RPBE//rev-vdW-DF2 run on loss of one H atom from adsorbed CH3OH to the Al/Ir-terminated IrAl(110) surface, leaving CH3O* and H* finished: E_TS − E_IS, with the adsorbed reactant as initial state = 0.53 eV, transition-state level on the energy profile, with the gas-phase reactant as zero = 0.28 eV
RPBE//rev-vdW-DF2 run on reaction Ta(N(CH3)2)4N* → Ta(N(CH3)2)4* + N* on N-terminated ε-TaN(10-11) (remark: this method puts whole depositions too far uphill) finished: reaction energy with each species adsorbed separately = 0.26 eV
HSE06 hybrid DFT run on diamond (carbon), Hg_C, total magnetic moment 1 μB for q = -1 and 0 μB for q = -2 (remark: such values missed their lab check) finished: reorganization energy in charge state -1, from the optimized geometry of charge state -2 = 0.12 eV, dimensionless Huang–Rhys coupling constant S for the defect relaxing in charge state -1 from its charge -2 geometry = 3.2, effective phonon frequency ħΩ for charge state -1 in the -1/-2 configuration coordinate diagram = 37 meV, reorganization energy in charge state -2, from the optimized geometry of charge state -1 = 0.12 eV, dimensionless Huang–Rhys coupling constant S for the defect relaxing in charge state -2 from its charge -1 geometry = 3.2, effective phonon frequency ħΩ for charge state -2 in the -1/-2 configuration coordinate diagram = 37 meV
r2SCAN meta-GGA run on ZrB2 (zirconium boride) (space group No. 191), diffusion of interstitial Ni finished: Bader charge on Ni at the saddle point = -0.54 e, local magnetic moment on Ni in the transition state = 0.0 Bohr magnetons, V_rel (saddle point) = 16.9 Å^3, shortest Ni-B interatomic distance at the saddle point = 1.80 Å, shortest Ni-Zr interatomic distance at the saddle point = 2.11 Å
RPBE//rev-vdW-DF2 run on SiH2OH adsorbed on Si-terminated hexagonal MoSi2(10-11) (remark: the same calculation in rev-vdW-DF2 missed its lab check; the surface itself rearranges; some starts fell apart, so it may be short-lived) finished: formation energy relative to H2O(g), SiH4(g) and H2(g) = -0.91 eV
scalar-relativistic r²SCAN run on pair of neutral He and Cu atoms in vacuum, pair potential normalized to the Coulomb repulsion of the bare nuclei, lowest electronic state obtained (remark: not checked against measurements) finished: screening function of the repulsive pair potential at 0.25 Å = 0.232, screening function of the repulsive pair potential at 0.3 Å = 0.179, screening function of the repulsive pair potential at 0.35 Å = 0.140, screening function of the repulsive pair potential at 0.4 Å = 0.111, screening function of the repulsive pair potential at 0.45 Å = 0.0896, screening function of the repulsive pair potential at 0.5 Å = 0.0734
scalar-relativistic CCSD(T) run on pair of neutral N and Ba atoms in vacuum, lowest-energy state found, classical scattering from the repulsive branch, as a function of c.m. collision energy (remark: not checked against measurements; less sure, as one determinant describes the pair poorly) finished: σ_MT(E = 3000 eV) = 0.393 Å²
HSE06 on r²SCAN geometries run on amorphous InGaZnO4, Ga atom (bonded to 4 O and 1 H; to 4 O without the defect; 2.07 Å from the defect) at interstitial H (charge -1; as H on metal; nearest metals Ga at 1.6 Å, Ga at 2.1 Å, Zn at 3.3 Å, In at 3.3 Å and Ga at 3.3 Å) (remark: such values missed their lab check; a learned potential made the glass; usually not the lowest form at this charge) finished: C_Q(⁷¹Ga) = 20.3 MHz
r2SCAN meta-GGA run on a-InGaZnO (In:Ga:Zn = 5:1:3), O atom (bonded to 4 In; 3.23 Å from the defect) at interstitial H (charge +1; as a hydroxyl; nearest metals In at 2.5 Å, In at 2.7 Å, Zn at 2.8 Å, In at 2.9 Å and In at 3.0 Å) (remark: such values missed their lab check; a learned potential made the glass) finished: C_Q(¹⁷O) = -1.05 MHz, quadrupolar asymmetry parameter η_Q = 0.75
ωB97M(2)//PBE0-D3(BJ) run on gas-phase reaction [In(SiMe3)3]2 → 2 In(SiMe3)3 (remark: not checked against measurements) finished: dissociation enthalpy ΔH at 298 K = 98.2 kJ/mol
ωB97M-V/C-PCM//B3LYP-D4 run on HF-aided reaction of liquid water with Si(SiH3)3-F (a cluster model of silicon after a halogen etch) that breaks the Si-F bond, microsolvated by 3 extra waters, 1 mol/L etchant, associative route (remark: this method missed its lab check; no saddle was found, so a constrained structure stands in for it) finished: relative Gibbs energy of TS1 (Si-O formation, 25 °C, separated reactants taken as zero) = 67.2 kJ/mol
rev-vdW-DF2 run on SiH3SiH on Co/Si-terminated CoSi(100) finished: shortest adsorbate-to-substrate Si–Co bond distance = 2.31 Å, shortest Si_ads–Si_surf distance = 2.70 Å, shortest adsorbate-to-substrate H–Co bond distance = 1.53 Å, longest silicon-hydrogen bond length in the adsorbate = 1.79 Å, intra-adsorbate Si–Si bond length = 2.44 Å